Calculated properties

## alpha-quartz GeO2 (P3121, #152), Hf-for-Ge substitution, charge +1, spin 1/2, about C1 symmetry, nucleus: O with 1 Ge at 1.74 Å and 1 Hf at 1.90 Å, 3.05 Å from the atom with the most spin
DFT-HSE06 results
local p-channel spin population (PAW-sphere projection): 0.051 electrons

## amorphous ZnSnO3, over 5 cells of 105 atoms
r²SCAN+rVV10 results
remark: a learned potential made the glass
computed median Γ-point band gap including tail states: 1.23 eV